Calculated properties

Q: What does r²SCAN+rVV10 give for trigonal Hf3S4Te2 (P-3m1, no. 164)?
A: The elastic constant C33 is 35.41 GPa, the elastic constant C44 is 9.85 GPa and the ν (Hill average) is 0.220.